- cubic Sc3SiC (Pm-3m), wavelength: 365, thickness: 10: r2SCAN, for the best-conducting or the mean polarisation lowest plasmon energy (best-conducting or mean polarization) 0.67 eV, photon energy at which the imaginary part of the interband dielectric function reaches 1 (highest-conductivity polarization or polarization average) 0.85 eV
- Cs2CrO4 (Pnma): DD-r2SCANH with spin-orbit coupling Eg^dir − Eg (DD-r2SCANH) 0.03 eV
- PtCrSbO6 (P42nm): r2SCAN+U calculated minimum vertical gap between the valence and conduction bands 1.57 eV
- triclinic Ni3CuO6 (P-1), double counting: following, bands: r2scan, kelvin: 600, wavelength: 5000: r2SCAN+DMFT at 600 K with no U on the anions, paramagnetic, from the conductivity under 0.5 eV effective plasma frequency ωp from the DMFT optical spectral weight below 0.5 eV 1.69 eV